Calculated properties

compound  case  theory  remark  log10 of the rate constant of the reaction from the adsorbed state in s⁻¹ (250 °C)
amorphous SiO2 surface with an OH density of 4.1 nm⁻²  reaction O-[C5H15N2Si]* + Ru(EtCp)2 → O-Ru(EtCp)* + [C5H15N2Si]EtCp (Ru(EtCp)2 = bis(ethylcyclopentadienyl)ruthenium) at a full inhibitor layer of tris(dimethylamino)(methyl)silane (bound by SiMe(NMe2)3 + H* → SiC5H15N2* + C2H7N; 1.4 per nm²), less one molecule per cell,, 1.45 nm² slab cell, gas phase at 10 Pa  transition-state theory on optB88-vdW//r2SCAN+rVV10  not checked against measurements; from a constrained structure, not a true saddle; one patch of a glass that a learned potential made; the slab has a lower form; with estimated vibrations  -36.4